Crystal; System; Functional; Remark; Electron-impact ionization rate constant (Maxwellian EEDF, Te = 2 eV) [m³/s]; Electron-impact ionization rate constant (Maxwellian EEDF, Te = 3 eV) [m³/s]; Electron-impact ionization rate constant (Maxwellian EEDF, Te = 5 eV) [m³/s]; Electron-impact ionization rate constant (Maxwellian EEDF, Te = 10 eV) [m³/s]
gaseous SeO3; name: selenium trioxide; binary-encounter-Bethe (BEB) theory on G0W0 levels//ωB97X-D3(BJ); not checked against measurements; 4.4e-17; 5.9e-16; 5.6e-15; 3.8e-14
gaseous CClBr2I; name: dibromochloroiodomethane; binary-encounter-Bethe (BEB) theory on G0W0 levels//ωB97X-D3(BJ); not checked against measurements; 6.7e-16; 5.4e-15; 3.3e-14; 1.5e-13
gaseous SeS2; name: selenium disulfide; binary-encounter-Bethe (BEB) theory on G0W0 levels//ωB97X-D3(BJ); "not checked against measurements; spin-contaminated"; 5.6e-16; 4e-15; 2.3e-14; 1e-13
gaseous ZnBr2; name: zinc dibromide; binary-encounter-Bethe (BEB) theory on G0W0 levels//ωB97X-D3(BJ); not checked against measurements; 3.1e-16; 2.7e-15; 1.8e-14; 8.6e-14
gaseous Hf(OH)3; name: trihydroxohafnium; binary-encounter-Bethe (BEB) theory on G0W0 levels//ωB97X-D3(BJ); not checked against measurements; 9.9e-16; 4.7e-15; 2.1e-14; 8.8e-14
gaseous Al(OSiH3); name: (siloxo)aluminium; binary-encounter-Bethe (BEB) theory on G0W0 levels//ωB97X-D3(BJ); not checked against measurements; 4.2e-16; 2.9e-15; 1.7e-14; 7.6e-14